Calculated properties

1. SrPtAs (space group P-6m2): r²SCAN, from the optical spectrum plasma energy of the free electrons 4.88 eV
2. BaGe3 (space group P63/mmc, hexagonal): r²SCAN+rVV10, from the optical spectrum plasma energy of the free electrons 5.71 eV
3. Zr2CBi2 (space group P-3m1): r²SCAN+rVV10, from the optical spectrum plasma energy of the free electrons 5.50 eV
4. Al2Pd (space group Fm-3m, cubic), wavelength: 633, thickness: 10: PBE, from the optical spectrum plasma energy of the free electrons 8.27 eV
5. Ca2Pt2Si (space group Fdd2): r²SCAN, from the optical spectrum plasma energy of the free electrons 2.82 eV
6. AuC14K3 (space group P2, monoclinic), wavelength: 633, thickness: 10: PBEsol, from the optical spectrum plasma energy of the free electrons 2.70 eV
7. PdSb (space group Pm-3m, cubic): r²SCAN, from the optical spectrum plasma energy of the free electrons 7.90 eV
8. AlPd (space group P213, cubic): r²SCAN, from the optical spectrum plasma energy of the free electrons 4.23 eV
9. Pt2ScSn (space group Fm-3m, cubic): r²SCAN, from the optical spectrum plasma energy of the free electrons 5.91 eV
10. AgO (space group Cccm, orthorhombic): r²SCAN+rVV10, from the optical spectrum plasma energy of the free electrons 3.29 eV
11. B2Ir2Na (space group Fddd, orthorhombic): r²SCAN, from the optical spectrum plasma energy of the free electrons 3.83 eV
12. TeZr (space group P63/mmc, hexagonal): r²SCAN+rVV10, from the optical spectrum plasma energy of the free electrons 2.33 eV
13. B5CY (space group P4mm, tetragonal), wavelength: 633, thickness: 10: PBEsol, from the optical spectrum plasma energy of the free electrons 5.89 eV
14. AuBa (space group Pm-3m, cubic): r²SCAN, from the optical spectrum plasma energy of the free electrons 5.41 eV
15. Ca5Ga3 (space group I4/mcm, tetragonal): r²SCAN, from the optical spectrum plasma energy of the free electrons 2.42 eV
16. PbPd (space group P63/mmc, hexagonal), wavelength: 633, thickness: 10: PBEsol, from the optical spectrum plasma energy of the free electrons 7.16 eV
17. Al2Ir2Mg (space group I4/mmm, tetragonal): r²SCAN+rVV10, from the optical spectrum plasma energy of the free electrons 2.62 eV
18. AgBi2O6Sr (space group Cmmm, orthorhombic): r²SCAN, from the optical spectrum plasma energy of the free electrons 2.32 eV
19. Li2Pt2B (space group P4/mbm), wavelength: 633, thickness: 10: PBEsol, from the optical spectrum plasma energy of the free electrons 4.37 eV
20. F6I2W (space group Fmmm, orthorhombic): r²SCAN, from the optical spectrum plasma energy of the free electrons 4.62 eV
21. CdGaLi (space group P63/mmc, hexagonal): r²SCAN, from the optical spectrum plasma energy of the free electrons 6.53 eV
22. NbMo2Al (space group P42/mmc): r²SCAN, from the optical spectrum plasma energy of the free electrons 3.05 eV
23. CTe2Zr2 (space group P-3m1, trigonal): r²SCAN+rVV10, from the optical spectrum plasma energy of the free electrons 3.67 eV
24. Heusler InMgPd2: r²SCAN, from the optical spectrum plasma energy of the free electrons 8.01 eV